{"compound": "Ti6AlSiC4", "space_group": "P-6m2, No. 187", "method": "DFT-LDA", "formation energy per atom [eV/atom]": -0.9}
{"compound": "HgZn4S4Se", "space_group": "R3m, No. 160", "method": "GGA-PBEsol", "formation energy per atom [eV/atom]": -0.6}
{"compound": "LiIn5Se8", "space_group": "F-43m, No. 216", "method": "PET-OMAD-S (machine-learned potential)", "formation energy per atom [eV/atom]": -0.6}
{"compound": "Na6CSe", "space_group": "P-6m2, No. 187", "method": "GGA-PBE", "remark": "doubtful: it includes the strain energy of another functional's geometry", "formation energy per atom [eV/atom]": 0.1}
{"compound": "SrAl2TiO6", "space_group": "P4/mmm", "method": "GGA-PBE", "remark": "doubtful: it includes the strain energy of another functional's geometry", "formation energy per atom [eV/atom]": -2.5}
{"compound": "TiPdSi2", "space_group": "P2_1/m, No. 11", "method": "GGA-PBEsol", "formation energy per atom [eV/atom]": -0.6}
{"compound": "WReTe4", "space_group": "Cm, No. 8", "method": "rev-vdW-DF2", "remark": "doubtful", "formation energy per atom [eV/atom]": 0.1}
{"compound": "KCu4Se3", "space_group": "P4/mmm, No. 123", "method": "GGA-PBEsol", "formation energy per atom [eV/atom]": -0.4}